First-principles data

With r2SCAN meta-GGA, we obtain for Ta3Ir (Pm-3n) a bulk modulus of 260 GPa.
With DFT-LDA, we obtain for NaGaSi (No. 194) a volume of 21 Å³ per atom.
With PET-OMAD-S (machine-learned potential), we obtain for W4ZnGeC2 (No. 187) a bulk modulus of 207 GPa.
With EAM (force field), we obtain for β1-Cu3Al (-1% strain applied along the [001] axis) (remark: without LO-TO splitting) a top optical phonon of 269 cm⁻¹.
With HSE06+D3, we obtain for ClBr (No. 14) (remark: without LO-TO splitting) a top optical phonon of 435 cm⁻¹.
With DFT (PBEsol), we obtain for InLa2 (No. 63) a density of states within about 0.2 eV of the Fermi level of 1.049 states/eV per atom.
Calculations on AlBN2 (Pm) (+2% uniaxial strain along [100], other dimensions held) with rVV10 yield a lowest optical phonon at the zone centre (negative if imaginary) of 277.4 cm⁻¹.
With HSE06 hybrid DFT, we obtain for PdMn7 (Fm-3m) (-3% biaxial strain in the (001) plane) (remark: doubtful: the cells may be in different spin or electronic states, so their differences needn't come from the stated change) a net moment of 1.2 μB per atom.
With MACE-MPA-0 (machine-learned potential), we obtain for NiRh2 (No. 71) a shear modulus (Hill average) of 108.4 GPa, a Young's modulus (Hill average) of 283.5 GPa, a Poisson's ratio (Hill average) of 0.307, a longitudinal speed of sound in a polycrystal of 5.942 km/s, a transverse speed of sound in a polycrystal of 3.134 km/s and an elastic Debye temperature of 440.7 K.
With PET-MAD-S 1.6+D3(BJ) (machine-learned potential), we obtain for ScIn2AlN4 (No. 160) ((0001) biaxial strain, ε = +1%) an energy relative to the unstrained cell of 3.388 meV/atom and a mean in-plane stress, positive in tension of 4.821 GPa.
Calculations on MoPt2 (Immm) (-3% uniaxial strain along [010], other dimensions held) with r²SCAN+SOC yield a calculated band gap of 0.0 eV.
Calculations on NaCaLuH6 (P-6) (at 10 GPa) with Hartree-Fock (remark: without LO-TO splitting) yield a top optical phonon of 1461 cm⁻¹.
With r2SCAN meta-GGA, we obtain for Zr3CoNi2Si3 (P-62m) a density of states within about 0.2 eV of the Fermi level of 0.528 states/eV per atom.
With DFT (PBEsol), we obtain for Ni4CdSb (No. 12) a density of states within about 0.2 eV of the Fermi level of 0.743 states/eV per atom, a shear modulus (Hill average) of 27.30 GPa, a Young's modulus (Hill average) of 77.63 GPa, a Poisson's ratio (Hill average) of 0.422, a longitudinal speed of sound in a polycrystal of 4.528 km/s and a transverse speed of sound in a polycrystal of 1.667 km/s.
Calculations on hexagonal BN (+0.5% strain applied along the [11-20] axis) with r²SCAN+rVV10 yield an energy relative to the unstrained cell of 0.557 meV/atom and a uniaxial stress, positive in tension of 4.410 GPa.
With r2SCAN meta-GGA, we obtain for In2GaP3 (P3m1) (-1.5% biaxial strain in the (0001) plane) a lowest optical phonon at the zone centre (negative if imaginary) of 50.88 cm⁻¹, a mean lattice thermal conductivity at 300 K of 38.96 W/(m K), a lattice thermal conductivity across the c axis at 300 K of 39.84 W/(m K), a lattice thermal conductivity along the c axis at 300 K of 37.19 W/(m K) and a mean lattice thermal conductivity at 300 K with a single isotope of each element of 39.75 W/(m K).
Calculations on Y2LuAlO6 (No. 148) with DFT (PBEsol) yield a shear modulus (Hill average) of 74.72 GPa, a Young's modulus (Hill average) of 191.1 GPa, an elastic constant C11 of 326.5 GPa, an elastic constant C12 of 127.9 GPa and an elastic constant C13 of 54.20 GPa.
With r2SCAN meta-GGA, we obtain for Ge5Sn (P3m1) a density of 5.365 g/cm³, a mean distance to the nearest neighbour of 2.487 Å, a lattice constant a of 4.126 Å, a lattice constant c of 10.12 Å and a mean distance from the Sn site to its 4 nearest neighbours of 2.596 Å.
With DFT (PBEsol), we obtain for Ga3AlN3P (No. 160) ((0001) biaxial strain, ε = -1%) (remark: doubtful: the gap is so narrow that the bands may be crossed or inverted) a calculated smallest direct gap of 0.123 eV.
With DFT (PBEsol), we obtain for YAgS2 (P2/m) a mean electron mass of 0.57 electron masses.
Calculations on Ca2GeO4 (Ama2) with rigid-ion Morse (force field) yield a bulk modulus of 77 GPa.
Calculations on Hg2Zn4S3Se3 (No. 156) with DFT-LDA yield a volume of 22 Å³ per atom.
Calculations on BaCa4Cd (No. 123) ((001) biaxial strain, ε = -3%) with HSE06 hybrid DFT yield a density of states within about 0.2 eV of the Fermi level of 1.016 states/eV per atom and a mean in-plane stress, positive in tension of -0.117 GPa.
Calculations on Sc2GaAlN4 (No. 82) ((001) biaxial strain, ε = +2.4%) with HSE06 hybrid DFT yield a calculated smallest direct gap of 4.206 eV.